| compound | space group | system | functional | remark | result |
|---|---|---|---|---|---|
| β-Si3N4(0001) surface with OH and NH densities of 6.0 and 6.0 nm⁻², respectively | - | reaction N-H* + RuO4 → N-RuO3(OH)*, 1.50 nm² cell, gas at 10 Pa | transition-state theory on rev-vdW-DF2//r2SCAN+rVV10 | this method missed its lab check on sticking probabilities; a lower path may exist; the slab has a lower form; with estimated vibrations | log k (base 10, k in s⁻¹) for the surface reaction from the adsorbed state at 250 °C -8.5 |
| diamond (carbon) | - | Cl_C, charge +2, 1 unpaired electron, no free-carrier scattering, 1e20 defects/cm³ | PBEsol (partly with r2SCAN force constants) + T-matrix and Boltzmann transport | the same calculation in r2SCAN missed its lab check on dopants that give free carriers; leaves out scattering by the defect's spin or reorientation; from a small supercell, whose images affect the defect strongly; the force constants are rough | average inverse relaxation time for phonon-defect scattering at 4 THz (mass term only) 0.19 ns⁻¹; average inverse relaxation time for phonon-defect scattering at 6 THz (mass term only) 1.2 ns⁻¹; average inverse relaxation time for phonon-defect scattering at 8 THz (mass term only) 5.5 ns⁻¹; average inverse relaxation time for phonon-defect scattering at 12 THz (mass term only) 94 ns⁻¹; average inverse relaxation time for phonon-defect scattering at 16 THz (mass term only) 120 ns⁻¹; average inverse relaxation time for phonon-defect scattering at 24 THz (mass term only) 67 ns⁻¹ |
| amorphous In-Ga-O with In:Ga = 1:1 | - | Ga atom (bonded to 4 O; to 5 O without the defect; 2.32 Å from the defect) at an O vacancy (charge +2; the missing O was bonded to 1 In and 3 Ga; nearest metals In at 2.0 Å, Ga at 2.3 Å, Ga at 2.5 Å, Ga at 2.6 Å and Ga at 2.9 Å) | DFT-r2SCAN | not checked against measurements; a learned potential made the glass; without the cell's charged background, about 0.2 eV higher per unit of positive charge; with the core hole its sign may differ | Ga 1s binding energy shift in the initial-state approximation, relative to the Ga mean in the pristine film 0.21 eV; ΔE_B(Ga 1s, initial state) with respect to the same site in the defect-free cell 0.10 eV |
| bare W(110) | - | reaction [C5H14NSi]* + Hf(NEtMe)4 → NEtMe* + [C5H14NSi]Hf(NEtMe)3* (Hf(NEtMe)4 = tetrakis(ethylmethylamido)hafnium) at a full inhibitor layer of (dimethylamino)trimethylsilane (bound by SiMe3(NMe2) → SiC5H14N* + ½ H2; 2.0 per nm²), 1.48 nm² cell, gas at 10 Pa | transition-state theory on optB88-vdW//r2SCAN+rVV10 | not checked against measurements; from a constrained structure, not a true saddle; its electronic state is in doubt; the final products' energy is unknown; with estimated vibrations | log10 of the net rate per site in s⁻¹ at 150 °C, ignoring competing reactions -24.7; log10 of the net rate per site in s⁻¹ at 250 °C, ignoring competing reactions -21.4; log10 of the net rate per site in s⁻¹ at 350 °C, ignoring competing reactions -19.1 |
| CoSi2 | Fm-3m | free-standing 0.75 nm thick (110) film, 4 atomic layers, with 5 F atoms/nm² adsorbed in an ordered layer on the top face | DFT-r2SCAN | - | vertical distance of fluorine above the slab's uppermost atom 1.51 Å; d_min(F_ads–Si) 1.64 Å |
| gas-phase dissociation Si(NMe2)2(NEtMe) → Si(NMe2)2 + NEtMe | - | - | PBE0-D3(BJ)//ωB97X-D3(BJ) | not checked against measurements | bond dissociation energy at 0 K 2.01 eV |
| amorphous InGaZnO4 (cooled at 270 K/ps) | - | O atom (bonded to 1 Ga and 3 Zn at 1.95 to 2.15 Å), defect-free, quenched sample 5 | r2SCAN with semicore states | such values missed their lab check; a learned potential made the glass | nuclear quadrupole coupling constant C_Q of ¹⁷O -3.24 MHz |
| peroxide defect (q = +2) formed by hole self-trapping in amorphous In-Zn oxide with In:Zn = 2:1 | - | on atoms within a few Å of an O site at the top of the valence band, originally bonded to Zn at 1.98 Å, Zn at 1.98 Å, In at 2.09 Å, In at 2.21 Å | DD-PBE0 | a learned potential made the glass; not checked against measurements, and a related check on crystals missed; one site in one model | transition level (2+/0) below E_c 1.49 eV; transition level (2+/0) above E_v 0.97 eV |
| substitutional Mn on Cu sites at the θ-CuAl2 (101)[010] symmetric tilt boundary | - | 1.08 solute atoms per nm² | DFT-r2SCAN | not checked against measurements; a lower structure of the clean boundary exists; the solute's site lies off the boundary plane | segregation energy from the same sort of site in bulk CuAl2 (negative if bound) at the most stable site -0.03 eV |
| gaseous BCl(AsH3) | - | name: (arsine)chloroboron | PBE0-D3(BJ)//ωB97X-D3(BJ) | not checked against measurements | VDE (rearranged anion) 1.01 eV |
| N on O's site in amorphous In-Ga-Zn oxide (In:Ga:Zn = 4:1:1) | - | at an O site originally bonded to In at 2.14 Å, In at 2.18 Å, In at 2.24 Å, In at 2.40 Å | HSE06 (relaxed in HSE06) | a learned potential made the glass; not checked against measurements, and a related check on crystals missed; the RPA puts such levels lower in energy; one site in one model | transition level (+/-) below E_c 0.63 eV |
| *SiCl2F → *SiCl2 + *F on Mo3Si(110) (Si-terminated) | - | - | rev-vdW-DF2 | - | transition-state F–Si bond length for the bond being broken 2.43 Å; magnitude of the imaginary vibrational wavenumber at the saddle point, slab kept rigid 84 cm^-1; net Bader charge of the adsorbate at the transition state -0.81 e; ZPE correction to E_a,fwd -0.03 eV |